Simulation summary

Crystal  Space group  Case  Theory  Electronic density of states near the Fermi level (within about 0.2 eV) [states/eV per atom]
Al₃PtIr₂  P4/mmm, #123  constrained to the Co₂PtAl₃ lattice  HSE06  0.141